Calculated properties

IrO2 in P4_2/mnm, substitutional Ag on the Ir site by r²SCAN (remark: not checked against measurements) → Ag impurity formation energy, referenced to bulk Ag and bulk Ir 3.12 eV
4H-SiC, Zn interstitial, 4H, neutral charge state by HSE06 (partly with r2SCAN force constants) + T-matrix (remark: not checked against measurements; from a small supercell, whose images affect the defect strongly) → lowest phonon resonance frequency (sharp or broad resonance) in the scattering phase shifts 2.9 THz
gas-phase protolysis MoH2Cp2 + HBr → MoHCp2Br + H2 by PW6B95-D3(BJ)//ωB97X-D3(BJ) (remark: the same calculation in ωB97M-V missed its lab check on transition metals' reaction enthalpies) → enthalpy of reaction at 298 K -73.1 kJ mol⁻¹
Au on Si's site near the interface of pseudomorphic Si0.75Ge0.25 on Si(001), 2.0 Å into the Si from interface 1, at a site bonded to 4 Si by HSE06 (remark: one site in one model) → total spin magnetization in charge state +2 1 Bohr magnetons, nearest-neighbour distance of the Au atom (Au–Si), q = +2 2.441 angstrom, net atomic charge on the Au atom from IAO population analysis, charge state +2 0.59 e, Hirshfeld spin on the main spin-bearing atom, Au, q = +2 0.18 Bohr magnetons
oxidation of the Si-C bond of Si(OSiH3)2(OH)-CH3, a molecular model of low-k SiOCH, by H2O2 with added F⁻ ion in aqueous solution, 3 additional explicit water molecules, 1 M preassociated etchant, stepwise oxidation by ωB97M-V/SMD//B3LYP-D4 (remark: this method missed its lab check; probably too high, as this functional overestimates saddles with a long O-O bond) → Gibbs energy of the second transition state relative to the separated reactants, C–O forms, Si–C breaks, O–O breaks and H transfer, 25 °C 162.5 kJ mol⁻¹
single ruthenium adatom at the B-type step edge, with its triangular microfacet, on palladium (111) by transition-state theory on PBEsol (remark: the same calculation in r2SCAN+rVV10 missed its lab check on barriers; the adatom is metastable, as it's lower once it enters or rearranges the surface) → step-down hop rate per path at 25 °C 1.3 s⁻¹, step-down hop rate per path at 100 °C 370 s⁻¹, step-down hop rate per path at 250 °C 240000 s⁻¹, step-down hop rate per path at 400 °C 8.5e+06 s⁻¹
hydroxylated α-Al2O3 (0001) facet with bridge-bonded OH at a surface concentration of 15.3/nm², surface O atom (bonded to 2 Al, and to Al of the adsorbate; accepting an H bond from O; level with the adsorbate-free surface's top heavy atom) beside the adsorbed product of the step O-AlMe(OiPr)* + O3 → O-AlMe(OCMe2-OOOH)* (earlier: AlMe2(OiPr) monomer binds at O-H and loses Me as CH4), adsorption density 0.73 nm⁻² by PBEsol ΔSCF on r2SCAN+rVV10 geometries (remark: its lab check passed, but had no case like this; the product may have lower forms) → O 1s core-level binding energy (CLBE, from the surface's pre-adsorption vacuum level, aligned to one measured peak) 534.05 eV, O 1s binding energy shift relative to the substrate peak -0.29 eV
gaseous B(CF3)2, name: bis(trifluoromethyl)boron by G0W0@ωB97X-D3(BJ)//ωB97X-D3(BJ) (remark: not checked against measurements) → binding energy of occupied level 13 counted down from the HOMO, degenerate levels counted once 24.7 eV, binding energy of occupied level 14 counted down from the HOMO, degenerate levels counted once 38.6 eV, binding energy of occupied level 16 counted down from the HOMO, degenerate levels counted once 41.1 eV
Mo(110)(2×1)-O at half-monolayer coverage, threefold-hollow sites, one impact of a neutral 50 eV Ar atom, incident at 55° from the normal, on a line that passes 1.28 Å from O 1.1 Å above the top and 1.56 Å from Mo at the top, slab at 0 K, depths below the host's highest atom, negative above it by r2SCAN molecular dynamics (remark: one trajectory, not a mean) → kinetic energy of the impinging particle at a simulation time of 0.8 fs 50.03 eV, kinetic energy of the impinging particle at a simulation time of 5 fs 49.98 eV, kinetic energy of the impinging particle at a simulation time of 9.2 fs 49.67 eV, kinetic energy of the impinging particle at a simulation time of 13.4 fs 47.80 eV, kinetic energy of the impinging particle at a simulation time of 17.7 fs 43.06 eV, kinetic energy of the impinging particle at a simulation time of 22.1 fs 39.39 eV
TiSi2 in Cmcm, vacancy-mediated Au diffusion, on the Si site, paired with a V_Si, axes a < c < b by r²SCAN (remark: not checked against measurements) → Eb(solute–vacancy), with Eb > 0 for attraction -0.19 eV
the gas-phase dissociation YEt2(NH2)⁺ (rearranged) → YEt(NH2) + C2H5⁺ by ωB97M-V//ωB97X-D3(BJ) (remark: not checked against measurements) → energy of dissociation at 0 K 3.77 eV
a single Sn adatom at an A step (with a square microfacet) of Hf(0001) by transition-state theory on PBEsol (remark: the same calculation in r2SCAN+rVV10 missed its lab check on barriers) → step-down hop rate per path at 25 °C 8.6e-06 s⁻¹, step-down hop rate per path at 100 °C 0.026 s⁻¹, step-down hop rate per path at 250 °C 230 s⁻¹, step-down hop rate per path at 400 °C 37000 s⁻¹
a shorted capacitor of polar (Pca21) Hf0.5Zr0.5O2 (001) between Ti-ended TiN(111) electrodes, 8 cation planes thick, ordered alloy, rock-salt TiN strained to fit the film, abrupt single-domain model, polarization counted from cubic fluorite, with 1/2 O removed and 1/2 N added for each outermost cation at its top interface, polarized toward the top interface by PBEsol with a finer k-mesh on r2SCAN+rVV10 geometries (remark: not checked against measurements; the film became distorted at an interface; the reference film became distorted at an interface; includes any change in the interface's reconstruction) → energy change from the stoichiometric interface (relative to O2 and N2 at 0 K, uncorrected) 1.72 eV per O replaced
hydroxyl-covered monoclinic HfO2(001) with a bridging OH density of 7.6 × 10¹⁴ cm⁻², surface Hf atom (bonded to 6 O, and to O of the adsorbate; 1.1 Å below the adsorbate-free surface's top heavy atom) beside intact adsorbed H2O, adsorption density 0.95 nm⁻² by HSE06 ΔSCF on r2SCAN+rVV10 geometries (remark: its lab check passed, but had no case like this; less sure for a transition metal in a compound) → Hf 4f7/2 binding energy shift relative to the substrate peak 0.11 eV
InP in F-43m, ordered substitutional alloy with Ge occupying 1/8 of the In sites, cell formula In7GeP8, SG F-43m, charge 0, shear plane (111), shear direction [11-2], other σij = 0 by r²SCAN → true shear stress at a shear strain of 21% 2.89 GPa, true shear stress at a shear strain of 24.5% 3.21 GPa, true shear stress at a shear strain of 28% 3.49 GPa, true shear stress at a shear strain of 31.5% 3.71 GPa, true shear stress at a shear strain of 35% 3.83 GPa, true shear stress at a shear strain of 38.5% 3.89 GPa
α-cristobalite SiO2(101) at a hydroxyl coverage of 4.9 nm⁻² (one OH per silanol Si), reaction O-AlMe(OiPr)* + N2H4 → O-Al(OiPr)(NHNH2)* + CH4 (co-reactant's ligand exchange; following O-H* + AlMe2(OiPr) → O-AlMe(OiPr)* + CH4; the grafted Al is bonded to one O and one OH of the surface), in-plane supercell area of 1.63 nm² by transition-state theory on r2SCAN+rVV10 (remark: this method missed its lab check on barriers) → log10 of the barrier-crossing rate in s⁻¹ per vacant site from the gas phase at 200 °C and 1 Torr -3.5, log10 of the barrier-crossing rate in s⁻¹ per vacant site from the gas phase at 300 °C and 1 Torr -2.6, log10 of the barrier-crossing rate in s⁻¹ per vacant site from the gas phase at 400 °C and 1 Torr -2.0, log10(k/s⁻¹) from the adsorbed state at 100 °C -5.6, log10(k/s⁻¹) from the adsorbed state at 200 °C -1.7, log10(k/s⁻¹) from the adsorbed state at 300 °C 0.8
hexagonal La2O3, substitutional Y on the La site, charge +1, spin 1/2, about C1 symmetry, nucleus: La with 7 O at 2.30 to 2.85 Å, 2.85 Å from the atom with the most spin by HSE06 (remark: the isotropic part lacks core polarization) → A_iso(¹³⁹La) -21.6 MHz, anisotropic ¹³⁹La hyperfine coupling constant b (A∥ = a + 2b) 8.90 MHz
Mo substituting for Si at the Σ5 (310)[001] symmetric tilt grain boundary in fluorite CoSi2, one solute atom per 0.89 nm² by GGA-PBEsol (remark: not checked against measurements; the fracture surfaces are metastable) → Rice-Wang change in work of separation per solute atom, solute left in its as-cleaved position (negative if embrittling) 0.65 eV
Si• with Ge, O and Si back bonds near the interface of HfO2/SiO2 on Si0.5Ge0.5(001) coherently strained to Si, 0.7 Å into the Si0.5Ge0.5 from interface 1, the upper (001) face of Si0.5Ge0.5 against SiO2, total charge 0, reaction: Si• + NH3 → Si-NH2 + H by r²SCAN (remark: one path at one site in one model; the released atom ends up bonded, not free; not checked against measurements) → initial-state energy relative to the isolated neutral dangling bond and gas-phase NH3 -1.89 eV, apparent activation energy relative to the separated neutral dangling bond and gas-phase NH3 0.92 eV, EFS relative to neutral DB + NH3(g) -0.64 eV
(CH3)3CNH2* dissociation to CH3C(CH2)(CH3)NH2* + H* on Cl/Rh(111) with 6.0 Cl atoms/nm², in-plane cell area 1.01 nm² by RPBE//rev-vdW-DF2 (remark: the barrier may be too high, as the path starts above the reactants' lowest state; any barrier to entering the layer is left out) → apparent activation energy relative to the gas-phase reactant 1.28 eV
exchange reaction WH2Cl3(g) + SiH4(g) → WH3Cl2(g) + SiH3Cl(g) by ωB97M-V//ωB97X-D3(BJ) (remark: not checked against measurements; a structure keeps a stray imaginary mode; strong spin-orbit coupling is left out) → enthalpy of reaction at 298 K 14.9 kJ mol⁻¹, ΔG_rxn (100 °C, 1 bar) 12.7 kJ mol⁻¹, ΔG_rxn (200 °C, 1 bar) 11.5 kJ mol⁻¹, ΔG_rxn (300 °C, 1 bar) 10.2 kJ mol⁻¹, ΔG_rxn (400 °C, 1 bar) 8.8 kJ mol⁻¹
HfZrO4 in Pc, pair made of substitutional Al on the Zr site and substitutional Ti on the Hf site, polar orthorhombic phase, Hf and Zr in alternate (001) planes, charge -2, spin 1/2, about C1 symmetry, nucleus: O with 1 Ti at 2.03 Å, 1 Zr at 2.06 Å and 1 Hf at 2.11 Å, 2.03 Å from the atom with the most spin by r2SCAN on HSE06 geometries → CQ(¹⁷O) 1.66 MHz, Voronoi spin population of the atom 0.009 electrons
Cl-covered (6.9 atoms/nm²), Ni/Si-terminated NiSi(111) surface with one I adatom added, in-plane cell area 1.16 nm² by optB88-vdW//rev-vdW-DF2 (remark: the same calculation in rev-vdW-DF2 missed its lab check on clean surfaces) → energy of adsorption (negative = exothermic) -2.14 eV, change in adsorption energy relative to the clean surface (positive = weaker binding) 0.66 eV
hydroxyl-covered monoclinic ZrO2(001) with a bridging OH density of 7.5 × 10¹⁴ cm⁻², surface O atom (bonded to 2 Zr, and to Hf of the adsorbate; 0.2 Å below the adsorbate-free surface's top heavy atom; O-Zr 2.05 to 2.13 Å, O-adsorbate Hf 2.04 Å; one of 2 alike) beside the adsorbed product of the step O-H* + O-Hf(C5H5)(NMe2)2* → (O)2Hf(C5H5)(NMe2)* + HNMe2 (earlier: HfCp(NMe2)3 binds at O-H and loses NMe2 as HNMe2), adsorption density 0.93 nm⁻² by r2SCAN ΔSCF on r2SCAN+rVV10 geometries (remark: its lab check passed, but had no case like this; the product may have lower forms) → O 1s core-level binding energy (CLBE, from the surface's pre-adsorption vacuum level, aligned to one measured peak) 534.79 eV, O 1s binding energy shift relative to the substrate peak -0.23 eV, initial-state part of BE(O 1s) − BE(substrate O 1s) -0.35 eV, relaxation contribution to the O 1s chemical shift with respect to the substrate peak 0.12 eV
α-quartz GeO2, pair made of substitutional Al on the Ge site and substitutional F on the O site, charge -1, spin 1/2, about C1 symmetry, nucleus: Ge with 3 O at 1.79 Å, with the most spin by PBEsol on HSE06 geometries (remark: this charge is never the stable one) → nuclear quadrupole coupling constant CQ of ⁷³Ge 13.8 MHz, Voronoi spin population of the atom 0.396 electrons
reaction Ir(C2H4)2(acac)(g) + 43/2 O3(g) → Ir(s) + 7 CO2(g) + 2 CO(g) + 43/2 O2(g) + 15/2 H2O(g), acac: acetylacetonate by rev-vdW-DF2 (remark: this method missed its lab check, putting depositions too far uphill) → ΔE_rxn (electronic) -71.49 eV, reaction Gibbs energy at 200 °C with all gaseous species at partial pressures of 1 bar -82.10 eV, reaction Gibbs energy at 300 °C with all gaseous species at partial pressures of 1 bar -84.35 eV, reaction Gibbs energy at 400 °C with all gaseous species at partial pressures of 1 bar -86.55 eV
amorphous-phase In2O3, reaction In-O + NH3 → In-NH2 + H-O of one molecule with one In-O bond, one 2.21 Å bond, chosen for its low-lying saddle point, between the attacked In (bonded to 5 O) and the leaving O (bonded to 4 In, at 86°, 94° and 146° to the bond) by rev-vdW-DF2 on r2SCAN+rVV10 geometries (remark: barely checked against measurements; a learned potential made the glass; other bonds change too; probably about 0.2 eV too low, to judge by coupled cluster on molecules; the search is unsure in glasses with a metal; counted from a lower form of the glass) → saddle-point energy (isolated molecule + pristine glass taken as zero) 1.11 eV
formation of SiF4 and Ga(OH)3(H2O) from HF and SiF3(OGa(OH)2(H2O)) in an aqueous medium, pure water as a continuum only, non-dissociated solutes at 1 mol/L by ωB97M-V/C-PCM//B3LYP-D4 (remark: checked against only a few measurements) → reaction Gibbs energy ΔrG at 25 °C 11.6 kJ mol⁻¹
the reaction HfCp2Cl2* → Hf(cyclo[CCHCHCHCH])CpCl2* + H* on Si-terminated HfSi(210) (axes b < c < a) by harmonic transition-state theory on r2SCAN+rVV10//rev-vdW-DF2 (remark: the same calculation in rev-vdW-DF2 missed its lab check on barriers) → log10 k_fwd (s⁻¹) at 200 °C 5.8, log10 k_fwd (s⁻¹) at 300 °C 7.0, log10 k_fwd (s⁻¹) at 400 °C 7.8, log10 of the reactive sticking coefficient at 300 °C 0.0
oxygen vacancy near the interface between amorphous Al2O3 and SnO(001), 7.6 Å into the SnO from interface 1, total charge +1, reaction: H in the O vacancy → the vacancy + H on a nearby anion by HSE06+D3(BJ) (remark: one path at one site in one model; not checked against measurements) → forward activation energy 1.70 eV, reverse reaction barrier 0.71 eV, energy of reaction (final minus initial state) 0.99 eV
clean Cu(111) surface, N atom (bonded to C and Mo) of intact adsorbed Mo(NtBu)2(NMe2)2, adsorption density 0.67 nm⁻² by r2SCAN+rVV10 → N-C bond distance 1.44 angstrom, N-Mo bond distance 1.75 angstrom, z − z(top heavy atom of the adsorbate-free surface) 4.4 angstrom
amorphous Al2O3 on an amorphous In3GaZn2O8 substrate, Al atom (bonded to 4 O at 1.80 to 2.18 Å and 1 S at 2.33 Å; bonded to the added S; 1.5 Å into the amorphous Al2O3 from the interface) at an O vacancy with added S (charge 0; 0.4 Å into the amorphous Al2O3 from the interface) in a stack by HSE06 ΔSCF (remark: atoms' shifts narrowly missed their lab check; one small model of the interface; includes a wider rearrangement of the stack; the frozen core made Al's shifts 12% off in test molecules) → Al 2p chemical shift from the average binding energy in the bulk-like region of the amorphous Al2O3 in the absence of the defect 0.43 eV